First-principles data

BaCaSn2O6 [Pmn21], N substituting for O (site 1 of 4), 1 in 24 / DFT-PBEsol / substitution energy: 5.08 eV
Pt8In [No. 139], (100) surface plane, 8.4 Å film / r2SCAN+SOC / workfunction: 5.19 eV